Calculated properties

r²SCAN gives In2GaAlO6 in Cm, no. 8 a magnetic moment of 0.00 μ_B/atom.
r²SCAN predicts that Lu2S3 in R-3c has a magnetic moment of 0.00 μ_B/atom.
r2SCAN+rVV10 predicts that Ba2CaH6 in Cmce, no. 64 has a magnetic moment of 0.00 μ_B/atom.
r²SCAN predicts that Ta2CN in P4/mmm, no. 123 has a magnetic moment of 0.00 μ_B/atom.
r²SCAN predicts that La2PrInSbAs2 in P4/nmm, no. 129 (remark: 4f moments left out) has a magnetic moment of 0.00 μ_B/atom.
r²SCAN gives Mo15S19 in P63/m (remark: the magnetic order is undecided) a magnetic moment of 0.03 μ_B/atom.
r2SCAN+rVV10 gives Li4CdSi2Te3Se4 in C2, no. 5 a magnetic moment of 0.00 μ_B/atom.
r²SCAN predicts that Pd6Au3In in R-3m, no. 166 has a magnetic moment of 0.00 μ_B/atom.
r²SCAN predicts that MgFeAl2Cr2O8 in Imm2, no. 44 has a magnetic moment of 0.00 μ_B/atom.
r2SCAN+rVV10 predicts that AuIn5Se8 in P-42m has a magnetic moment of 0.00 μ_B/atom.
r2SCAN0 gives Cs15Ca16CrI16Br32 in Cm, no. 8 (remark: the magnetic order is undecided) a magnetic moment of 0.06 μ_B/atom.
HSE06+D3 gives AgGaS2 in Pna21 a magnetic moment of 0.00 μ_B/atom.
r²SCAN predicts that TiNb10VB24 in P-3m1 has a magnetic moment of 0.00 μ_B/atom.
r2SCAN+U+rVV10 predicts that Cr3Ge2O7Cl3 in R3m, no. 160 has a magnetic moment of 0.00 μ_B/atom.
r²SCAN gives BeIn2SiS4 in P2/c, no. 13 a magnetic moment of 0.00 μ_B/atom.
r²SCAN predicts that Ba6Hf5TiO18 in Amm2, no. 38 has a magnetic moment of 0.00 μ_B/atom.